First-principles data

Q: What does HISS give for the (100) surface of K2CaSn2S4 (C2/m) (19.5 Å film)?
A: The theoretical band gap is 1.88 eV.

Task: estimate the r2SCAN result for InAl3As2Sb2 (Cmm2, #35).
Answer: lattice constant a 8.496 Å, lattice constant b 8.537 Å and lattice constant c 6.030 Å